Calculated properties

compound; system; functional; remark; result
rutile TiO2; (111) film strained 25% of the way to the lattice of IrO2, space group C2/m; r2SCAN+rVV10; "not checked against measurements; its symmetry isn't settled"; "O contribution to the valence band maximum 0.97; normalised weight w_Ti at the conduction band edge 0.97"
perovskite SrHfO3:Y,Ta (1 Y_Hf + 1 Ta_Hf per 8 f.u.); lowest in energy of the arrangements tried, relaxed to σ_ij = 0, P-1 space group; r2SCAN+rVV10; not checked against measurements; "O contribution to the valence band maximum 0.86; Y contribution to the valence band maximum 0.10; normalised weight w_Ta at the conduction band edge 0.47; normalised weight w_Hf at the conduction band edge 0.39; normalised weight w_O at the conduction band edge 0.09; normalised weight w_Sr at the conduction band edge 0.05"
anatase polymorph of TiO2 with 2 O-site vacancies and substitution of 4 Ti by In per 8 formula units; lowest in energy of the arrangements tried, relaxed to σ_ij = 0, C2/m space group; r2SCAN+rVV10; "not checked against measurements; the anatase cell is partly reconstructed"; "O contribution to the valence band maximum 0.91; In contribution to the valence band maximum 0.06; normalised weight w_In at the conduction band edge 0.43; normalised weight w_Ti at the conduction band edge 0.30; normalised weight w_O at the conduction band edge 0.27"
perovskite SrTiO3 with 4 Ca for Sr in 8 formula units; one quasi-random cell, (001) film at +3% biaxial strain, space group Pm; r2SCAN+rVV10; "not checked against measurements; for one orientation of the dopants"; "O contribution to the valence band maximum 0.98; normalised weight w_Ti at the conduction band edge 0.90; normalised weight w_O at the conduction band edge 0.08"
Sr3Ti2O7 in the Ruddlesden-Popper structure with 1 substitutional Pb on the Sr sublattice per 2-formula-unit cell; P1, zero stress; r2SCAN+rVV10; not checked against measurements; "O contribution to the valence band maximum 0.64; Pb contribution to the valence band maximum 0.32; normalised weight w_Ti at the conduction band edge 0.95"
(La, Al) co-doped Ruddlesden-Popper Sr2TiO4 (2 La on Sr sites and 2 Al on Ti sites per 4 formula units); lowest arrangement found, stress-free, space group Pmma; r2SCAN+rVV10; not checked against measurements; "O contribution to the valence band maximum 0.97; normalised weight w_Ti at the conduction band edge 0.85; normalised weight w_O at the conduction band edge 0.09"
Ruddlesden-Popper Sr5Ti4O13; (001) film at +1% biaxial strain, space group Cmc21; r2SCAN+rVV10; "not checked against measurements; its symmetry isn't settled"; "O contribution to the valence band maximum 0.99; normalised weight w_Ti at the conduction band edge 0.94"
perovskite SrTiO3:Ba (4 Ba_Sr per 8 f.u.); one quasi-random cell, (001) film clamped to the lattice of SrRuO3, space group P42mc; r2SCAN+rVV10; "not checked against measurements; for one orientation of the dopants"; "O contribution to the valence band maximum 0.99; normalised weight w_Ti at the conduction band edge 0.96"
TiO2 in the anatase structure with Ti-site substitution of 6 Sn per 8 f.u.; single SQS, zero stress, space group C2/m; r2SCAN+rVV10; not checked against measurements; "O contribution to the valence band maximum 0.96; normalised weight w_O at the conduction band edge 0.48; normalised weight w_Sn at the conduction band edge 0.45; normalised weight w_Ti at the conduction band edge 0.07"
a (001) superlattice of perovskite SrTiO3 and BaZrO3; 1 and 1 cation planes in turn, stress-free, space group Pc; r2SCAN+rVV10; not checked against measurements; "O contribution to the valence band maximum 0.99; normalised weight w_Ti at the conduction band edge 0.85; normalised weight w_O at the conduction band edge 0.12"
rutile TiO2 supercell (8 formula units) with 1 Zn and 2 Ta substituting for Ti atoms; minimum-energy arrangement among those tried, cell and ions relaxed to zero stress, Imm2; r2SCAN+rVV10; not checked against measurements; "O contribution to the valence band maximum 0.99; normalised weight w_Ti at the conduction band edge 0.88; normalised weight w_O at the conduction band edge 0.06; normalised weight w_Ta at the conduction band edge 0.05"
rutile TiO2 supercell (12 formula units) with 2 Mg and 4 Ta substituting for Ti atoms; lowest arrangement found, stress-free, space group Cmmm; r2SCAN+rVV10; not checked against measurements; "O contribution to the valence band maximum 0.99; normalised weight w_Ti at the conduction band edge 0.77; normalised weight w_Ta at the conduction band edge 0.18; normalised weight w_O at the conduction band edge 0.05"
perovskite BaTiO3; (001) film at -2% biaxial strain, space group P4mm; r2SCAN+rVV10; not checked against measurements; "O contribution to the valence band maximum 0.99; normalised weight w_Ti at the conduction band edge 0.97"
anatase TiO2 with 2 Ga for Ti and 1 O vacancy in 8 formula units; lowest arrangement found, stress-free, space group C2/m; r2SCAN+rVV10; "not checked against measurements; the anatase cell is probably only metastable"; "O contribution to the valence band maximum 0.96; normalised weight w_Ti at the conduction band edge 0.96"
TiO2 in the anatase structure with Ti-site substitution of 2 Si per 8 f.u.; single SQS, zero stress, space group C2/m; r2SCAN+rVV10; not checked against measurements; "O contribution to the valence band maximum 0.97; normalised weight w_Ti at the conduction band edge 0.98"
Al-doped anatase TiO2 with 1 Al on the Ti sublattice and 1 H at interstitial sites per 16 f.u.; most favorable arrangement found, P1 symmetry, no external stress; r2SCAN+rVV10; not checked against measurements; "O contribution to the valence band maximum 0.98; normalised weight w_Ti at the conduction band edge 0.98"